Simulation summary

PBE0-D3(BJ)//ωB97X-D3(BJ) predicts that dissociative electron attachment to gas-phase SiF2Cl yielding F⁻ and SiFCl (remark: not checked against measurements) has a thermochemical threshold energy at 0 K of 1.37 eV.
LAK on r2SCAN geometries predicts that an O atom (bonded to 1 In and 3 Zn; 3.31 Å from the defect) at an O vacancy holding one H (charge +1; as H on metal; the missing O was bonded to 4 Zn; nearest metals Zn at 2.0 Å, Zn at 2.0 Å, Zn at 2.0 Å, Zn at 3.0 Å and Zn at 3.4 Å) in amorphous indium gallium zinc oxide with an atomic ratio of In:Ga:Zn = 1:1:4 (remark: such values missed their lab check; a learned potential made the glass) has a quadrupole coupling C_Q of ¹⁷O of -1.58 MHz.